[r2SCAN] CoB (cobalt monoboride) (#62): electronic DOS in a window of about ±0.2 eV centered on the Fermi energy = 0.193 states/eV per atom, shear modulus (VRH average) = 163.6 GPa, Hill Young's modulus EH = 420.4 GPa, ν (Hill average) = 0.285, polycrystalline longitudinal sound velocity = 8.424 km s⁻¹, aggregate shear-wave velocity VS = 4.620 km s⁻¹
[PBEsol] TiCoSi (P-62m), -3% biaxial strain in the (10-10) plane: electronic DOS in a window of about ±0.2 eV centered on the Fermi energy = 0.788 states/eV per atom, strain energy per atom = 29.34 meV atom⁻¹, average in-plane stress (tensile positive) = -11.98 GPa
[r2SCAN] Ta4Pt5Pd (P4/mmm), +1.5% uniaxial strain along [100]: electronic DOS in a window of about ±0.2 eV centered on the Fermi energy = 0.620 states/eV per atom, uniaxial normal stress (compression negative) = 4.385 GPa
[r2SCAN] InLi2Y2 (#127) (remark: doubtful): electronic DOS in a window of about ±0.2 eV centered on the Fermi energy = 0.920 states/eV per atom
[OFR2] PdFe3Co4 (#187): electronic DOS in a window of about ±0.2 eV centered on the Fermi energy = 1.158 states/eV per atom, spin polarisation in the vicinity of the Fermi level = -74.84 %, highest spin moment of any atom = 2.619 μB
[vdW-DF-cx] VW2ZrSi4 (#12): electronic DOS in a window of about ±0.2 eV centered on the Fermi energy = 0.634 states/eV per atom
[MS2] V2Cr2C3 (C2/m): electronic DOS in a window of about ±0.2 eV centered on the Fermi energy = 0.644 states/eV per atom
[r2SCAN+rVV10] Mo2Ti2C3N (#166): electronic DOS in a window of about ±0.2 eV centered on the Fermi energy = 0.308 states/eV per atom
[r2SCAN-L] C15 Co2Nb (#227), -3.6% uniaxial strain parallel to [111] (remark: doubtful: the average over energy may be far from the value at the Fermi level itself, and can even change the other way): electronic DOS in a window of about ±0.2 eV centered on the Fermi energy = 1.569 states/eV per atom
[PBEsol] Cd3Sn2S2Te3 (R3m), on the lattice of Mg3Sn2S2Te3: electronic DOS in a window of about ±0.2 eV centered on the Fermi energy = 0.214 states/eV per atom
[r2SCAN] Ni2Fe3 (#164): electronic DOS in a window of about ±0.2 eV centered on the Fermi energy = 0.624 states/eV per atom, spin polarisation in the vicinity of the Fermi level = -56.77 %, highest spin moment of any atom = 3.098 μB; vs experiment: Fe0.6Ni0.4 (alloy, Fm-3m): ordered moment 2.44 μB (polycrystal, for Fe, 298 K, disordered, neutron scattering)
[rev-vdW-DF2] TaHf2Se4Te2 (#12), under +1.5% shear between [010] and [001]: electronic DOS in a window of about ±0.2 eV centered on the Fermi energy = 0.402 states/eV per atom, strain energy per atom = 0.570 meV atom⁻¹, shearing stress = 0.478 GPa
[r2SCAN+SOC] BaRh2Sn (P63/mmc): electronic DOS in a window of about ±0.2 eV centered on the Fermi energy = 0.660 states/eV per atom
[PBEsol] AlAg4Mg3 (#139): electronic DOS in a window of about ±0.2 eV centered on the Fermi energy = 0.224 states/eV per atom
[r2SCAN] Ba2CoLiN (P4/mmm), on the lattice of Ba2CoAgN: electronic DOS in a window of about ±0.2 eV centered on the Fermi energy = 0.514 states/eV per atom, shear modulus (VRH average) = 26.94 GPa, Hill Young's modulus EH = 68.81 GPa, single-crystal elastic constant C11 = 93.72 GPa, single-crystal elastic constant C12 = 14.21 GPa, single-crystal elastic constant C13 = 16.22 GPa
[HSE06] Mg4Ce2PtCu (Amm2): electronic DOS in a window of about ±0.2 eV centered on the Fermi energy = 0.415 states/eV per atom, spin polarisation in the vicinity of the Fermi level = 4.83 %, highest spin moment of any atom = 1.002 μB